First-principles data

formula & symmetry & method & heat of formation [eV atom⁻¹] \\
\hline
Mn3PtS6 & C2/m & DFT-r2SCAN & -0.74 \\